Q: What does GGA-PBEsol give for VTaGe (space group I4/mmm) (remark: doubtful: the cell is unstable against strain in DFT)?
A: The elastic stiffness constant C11 is 182.0 GPa, the elastic stiffness constant C12 is 202.4 GPa, the elastic stiffness constant C13 is 106.6 GPa, the elastic stiffness constant C33 is 368.3 GPa and the elastic stiffness constant C44 is 19.13 GPa.